According to DFT (r2SCAN), CoAl6Sn2 (space group P-62m) has a theoretical density of 4.64 g/cm3, a ΔE vs. competing phases of 138 meV atom⁻¹, a cohesive energy of 3.68 eV atom⁻¹ and a D(EF) of 0.27 per eV per atom.
At the hybrid DFT (HSE06) level, Ag2S3 (space group Fdd2) shows a calculated energy gap of 1.97 eV.
According to r2SCAN+rVV10, the (001) surface of As2O3 (space group P21) has a semilocal electron affinity χ = E_vac − EC of 2.36 eV and a semilocal ionization energy of 6.15 eV.
According to DFT (r2SCAN), NiBe3Cd4Sn8P16 (space group I-4) has a bulk modulus K of 71 GPa.
According to DFT (r2SCAN), chalcopyrite cadmium silicon diarsenide has a calculated energy gap of 1.06 eV. When it is measured, the band gap is 1.55 eV (chalcopyrite).
According to DFT (r2SCAN), Y3ZnSi2 (space group Pnma) has an E_form of the lowest-energy stoichiometric antisite pair of 0.61 eV.
According to r2SCAN+U, Ca4MgFe3O8 (space group P-4) has a V/N of 12.8 Å³ per atom.
At the DFT (r2SCAN) level, Ta2OsAl3 (space group P63/mmc) shows a modulus of rigidity (G) of 116 GPa and a Young's modulus of elasticity of 292 GPa.
According to band alignment (HSE06, as a correction to r2SCAN+rVV10), the (0001) surface of Ba3OsN3 (space group P63/m) has a lower of the HSE06 electron and hole injection barriers from InP of -3.00 eV, a hole barrier height Φh from InP (HSE06, most stable facet) of -3.00 eV and a HSE06 conduction band offset relative to InP for the most stable surface of 2.08 eV.
At the HSEsol level, Ag8Ga7AlTe8S8 (space group P1) shows a calculated energy gap of 1.65 eV.
At the r2SCAN+rVV10, against HSE06's band edges level, Sn_{Se} in ordered Mg0.8Zn0.2Se (space group R3m) shows a donor energy level below the bottom of the conduction band of 1.19 eV, an energy of the defect's acceptor level (E_VBM = 0) of 2.15 eV and a depth of the defect's deepest level from the nearer band edge of 1.45 eV.
According to DFT (r2SCAN), α-magnesium dihydride (100) (space group P42/mnm) has a surface energy of 0.65 J/m^2.